Computed values

According to r2SCAN+rVV10, HfO2:Te (12.5 cat%) in the monoclinic P21/c phase (relaxed lattice parameters and positions (zero stress), one Hf28Te4O64 SQS, no configurational averaging) has a Te effective coordination number of 4.3, an average bond length lav of Te of 2.046 Å, a Hf effective coordination number of 6.8, an average bond length lav of Hf of 2.131 Å, an O effective coordination number of 3.3 and an average bond length lav of O of 2.126 Å.

According to DFT (LDA), a B1-SrO/B1-BaO (001) superlattice (2 and 1 cation planes in turn, stress-free, space group I4/mmm, pseudocubic axes a ≤ b, single domain at 0 K and fixed strain) (remark: not checked against measurements) has an average total (electronic + ionic) dielectric constant of 46.0, an out-of-plane εs of 76.1, an a-axis static dielectric constant of 30.9, a static dielectric constant along b of 30.9 and a static dielectric tensor component εcc of 76.1.

According to DFT (r2SCAN), F_i defect in amorphous In-Ga-Zn oxide, cation ratio In:Ga:Zn = 1:1:4 (averaged over sites, EF = CBM, ½F2 reference) (remark: a learned potential made the glass; not checked against measurements) has a formation energy at charge -1 of -3.12 eV.

According to r2SCAN on r2SCAN+rVV10 geometries, the (10-10)-plane 180° domain wall of wz-Al0.917Sc0.083N (zigzag IDB*, single disorder realization, 216 sites) (remark: not checked against measurements) has a domain wall formation energy (DWE) of 204 mJ/m² and a mean domain-wall motion barrier (rigid planar wall, one step) of 512 mJ/m².

According to r2SCAN+rVV10, the clean p(2×2)-reconstructed Ge(100) surface with asymmetric (buckled) dimers after uptake of 12.5 F atoms/nm² (surface area of 1.28 nm² per cell) (remark: a rebuilt layer, which a real surface needn't reach; this method missed its lab check on level shifts) has a vacuum-level shift ΔE_vac from the unmodified surface, with the slab-interior potential as reference of 2.51 eV.

At the r2SCAN with semicore states level, an O atom (bonded to 2 In and 1 Ga at 1.81 to 2.16 Å) in amorphous multicomponent oxide with In, Ga and Zn cations in a mole ratio of 10:1:1 (undefected host, quenched structure no. 4) (remark: such values missed their lab check; a learned potential made the glass) shows a C_Q(¹⁷O) of 4.12 MHz.

At the ωB97M-V/SMD//B3LYP-D4 level, Si–O bond scission in Si(CH3)(OH)2–OSi(OH)3 (low-k SiCOH cluster model) by HF together with H3O⁺ in water (with 3 extra water molecules treated explicitly, 1 mol L⁻¹ preassembled etchant, via an associative pathway) (remark: this method missed its lab check; in ωB97M-V/SMD it lies below a neighboring minimum, so is no barrier from that side) shows a Gibbs free energy change at 25 °C from the isolated reactants to the third transition state (transfer of hydrogen) of 38.2 kJ/mol.

According to scalar-relativistic PBE0, the Co + I system (two neutral atoms in free space) (pair energy minus the sum of the isolated-atom energies, lowest state found) (remark: not checked against measurements) has an interaction energy at a separation of 0.3 Å of 8831.0 eV, an interaction energy at a separation of 0.35 Å of 5952.4 eV, an interaction energy at a separation of 0.4 Å of 4170.2 eV, an interaction energy at a separation of 0.45 Å of 2985.5 eV, an interaction energy at a separation of 0.5 Å of 2130.6 eV and an interaction energy at a separation of 0.6 Å of 1142.7 eV.

According to PBE0-D3(BJ)//ωB97X-D3(BJ), the dissociative (e,2e) ionization of gas-phase LaO(OH) to OH⁺ and neutral LaO (remark: not checked against measurements) has a thermodynamic energy threshold E_thr at 0 K of 17.56 eV.

According to DFT (r2SCAN), an In atom (bonded to 5 O; to 6 O without the defect; 2.50 Å from the defect) at an O vacancy (charge 0; the missing O was bonded to 2 In and 1 Zn; nearest metals In at 1.8 Å, Zn at 2.2 Å, In at 2.5 Å, Ga at 3.3 Å and In at 3.6 Å) in low-density a-InGaZnO4 (ρ = 4.75 g/cm³) (remark: such values missed their lab check, which had only other elements; a learned potential made the glass; includes a lasting rearrangement of the glass) has a ¹¹⁵In quadrupolar coupling constant C_Q of 237 MHz and a quadrupolar asymmetry parameter ηQ of 0.64.

According to r2SCAN+rVV10, wurtzite GaN in which Be replaces 12.5% of the cations and 4.17% of the N sites are left vacant for charge compensation (relaxed lattice parameters and positions (zero stress), one Ga42Be6N46 SQS, no configurational averaging) (remark: the same calculation in HSE06 missed its lab check) has a calculated bandgap (counting any defect levels) of 1.46 eV.

At the HSE06 on r2SCAN geometries level, vacancy-assisted aluminum migration in trigonal NNb2 (P-31m) (substitutional on the Nb site, paired with V_Nb) (remark: not checked against measurements; a hybrid on so coarse a k-mesh is unreliable in a metal; activation energies built on it missed their lab check) shows an Em in the (001) plane of 3.17 eV.

According to r2SCAN+rVV10, Hf0.5Zr0.5O2 in the antipolar Pbca structure, dual-substituted on the cation sublattice with 9.38% Y and 9.38% P (relaxed lattice parameters and positions (zero stress), one Hf13Zr13Y3P3O64 SQS, no configurational averaging) (remark: not checked against measurements; a more distorted form of the stress-free monoclinic phase is lower) has an energy referenced to the monoclinic P2_1/c phase of 33.9 meV per formula unit.

According to DD-PBE0, O vacancy in amorphous In–Ga–O with a cation ratio In:Ga of 1:2 (Fermi energy at EC, chemical potential set by ½O2) (remark: a learned potential made the glass; not checked against measurements) has a standard deviation over samples of the lowest formation energy plus long-range migration barrier, charge +2 of 0.26 eV.

At the B3LYP-D4/C-PCM with no outer waters level, the [FeCl3(H2O)3] species in an aqueous medium (distorted octahedral, sextet) shows a r(O–H) for the most positive H of 0.972 Å, a zero point energy EZP of 201.9 kJ/mol and a CN(Fe) of 6.

At the r2SCAN + Boltzmann transport level, fcc Cu(111) with one substitutional Sn atom per cell in its top layer (surface unit cell of area 89 Å²) (remark: this method missed its lab check) shows a fraction of drift momentum lost in surface scattering, 1 - p (0 if specular) of 0.454, a Δρ·d per surface, thick-film limit of 5.30 μΩ cm nm, a σ_diff per defect of 22.6 Å² and a resistivity-thickness product increment from surface defects, per unit areal density (1 nm⁻²), referenced to the clean surface of 2.64 μΩ cm nm.